Computed values

compound, space group, case, theory, remark, result
Ta2WMoN4, P3m1, -, PBEsol, -, density of states within about 0.4 eV of the Fermi level 0.293 states/eV per atom
Ni3In4(110), C2/m, film 11.6 angstroms in thickness, PBEsol, -, surface energy 1.23 J/m2
Sr3AlO4H, I4/mcm, "neutral Sr vacancy (10-fold site), 36-atom simulation cell", PBEsol, "doubtful: the moment doesn't fit the electron count, so bands are partly filled on this k-mesh", calculated widest gap near the Fermi level 4.742 eV; calculated gap between filled and empty levels 0.000 eV
NbIr7, Fm-3m, "neutral Ir vacancy (next to 10 Ir and 2 Nb), 32-atom simulation cell", LDA+SOC, -, density of states within about 0.4 eV of the Fermi level 0.831 states/eV per atom
L12 TiCo3, -, -, PBEsol, doubtful, density of states within about 0.4 eV of the Fermi level 1.245 states/eV per atom; spin polarisation near the Fermi level -42.69 %; largest spin moment on one atom 0.945 μB
Zr2PS2, R-3m, "I substituting for S, 1 in 14", LDA, doubtful: it includes the strain energy of another functional's geometry, substitution energy 0.30 eV
Ca2Pd3Al4Ge, P-4m2, "Y dopant on a Ca site, site fraction 1/8", optB88-vdW, doubtful: it includes the strain energy of another functional's geometry, substitution energy -0.38 eV
Ta2VO6, C2/m, "(010) surface, 3.7 Å film", PBEsol, -, surface energy 0.85 J/m2
Ba6CaMg, I4/mmm, -, HSE06, doubtful: it includes the strain energy of another functional's geometry, formation energy 0.06 eV/atom
Rh3In, P6_3/mmc, -, rSCAN, -, calculated band gap 0.00 eV
Sc4Ni5Zn, P4/mmm, -, PET-OMat-S (machine-learned potential), -, volume 15.1 Å³/atom
Pt3In, P63/mmc, "neutral In vacancy, 24-atom cell", r2SCAN+SOC, -, density of states within about 0.4 eV of the Fermi level 0.855 states/eV per atom
InGa2P2Sb, Imm2, "Se substituting for P (next to 4 Ga), 1 in 10", SevenNet-0 (machine-learned potential), -, substitution energy -0.47 eV
Rb4ZnCdPbSn, Cm, -, HSE06, -, calculated band gap 0.59 eV
MgHfPd2, Fm-3m, "Mn dopant on a Hf site, site fraction 1/8", PBEsol, -, density of states within about 0.4 eV of the Fermi level 0.585 states/eV per atom; spin polarisation near the Fermi level -3.23 %; net spin moment of the cell 3.983 μB; largest spin moment on one atom 3.990 μB
Ta2WMo2(010), Fmm2, film 4.6 angstroms in thickness, HSE06, -, work function 4.69 eV
PtNi2CuAl4, P4mm, -, MACE-MPA-0 (machine-learned potential), -, lowest optical phonon at the zone centre (negative if imaginary) 65.23 cm⁻¹
α-silicon nitride, -, "Re dopant on a Si site (site 1 of 2), site fraction 1/12", HSE06, -, lattice constant a 7.784 Å; lattice constant c 5.697 Å; mean distance from the doped site to its 4 nearest neighbours 1.948 Å; change in volume per atom 3.063 %
CaZnSn, F-43m, "Ga dopant on a Sn site, site fraction 1/8", LDA, -, density of states within about 0.4 eV of the Fermi level 0.188 states/eV per atom
Mg3ZnIn2(110), P4/mmm, film 8.9 angstroms in thickness, mTASK, -, density of states within about 0.2 eV of the Fermi level 0.309 states/eV per atom
SiSnBi, Cm, -, HSE06, -, volume 25.5 Å³/atom
Ti3GaC, P4/mbm, -, PET-OMAD-S (machine-learned potential), doubtful, elastic constant C44 61.57 GPa; Poisson's ratio (Hill average) 0.269; longitudinal speed of sound in a polycrystal 6.901 km/s; transverse speed of sound in a polycrystal 3.879 km/s; elastic Debye temperature 533.7 K
BaFe2C2, I4/mmm, "Al dopant on a Fe site, site fraction 1/10", HSE06, -, density of states within about 0.4 eV of the Fermi level 0.326 states/eV per atom
Ga3AlBAs5, Cm, -, HSE06, -, calculated smallest direct gap 1.597 eV
wolframite-type scandium niobate, P2/c, "Se dopant on an O site (next to 1 Nb and 2 Sc), site fraction 1/16", MACE-MPA-0 (machine-learned potential), -, substitution energy 5.37 eV
YHBrI, P63mc, "S substituting for Br, 1 in 8", HSE06+D3(BJ), "doubtful: the run may have ended in a false, metastable or unconverged electronic or spin state", calculated widest gap near the Fermi level 3.759 eV; calculated gap between filled and empty levels 0.000 eV; net spin moment of the cell 0.500 μB; largest spin moment on one atom 0.106 μB
BaSrCu2Si2(11-20), P-3m1, film 6.1 angstroms in thickness, r2SCAN, -, mean distance to the nearest neighbour 2.602 Å; distance between the film's outermost nuclei 4.460 Å; shortest distance between two atoms 2.251 Å
MoP, P3m1, -, r2SCAN+rVV10, -, density of states within about 0.4 eV of the Fermi level 0.388 states/eV per atom
Ba3Ga2, -, "(110) thin film, around 12 angstroms thick, outermost barium swapped out for europium", PBEsol, -, net magnetic moment 0.74 μB/atom
Pt3S2Se2Te2, C2/m, -, PBEsol, without LO-TO splitting, highest zone-center phonon frequency 336 cm-1
SrHOBr, C2/m, -, evGW@r2SCAN, -, calculated widest gap near the Fermi level 7.586 eV; calculated gap between filled and empty levels 7.586 eV
thoreaulite (Ta2SnO6), -, "Fe dopant on a Ta site, site fraction 1/8", HSE06, -, calculated gap between filled and empty levels 0.178 eV; net spin moment of the cell 3 μB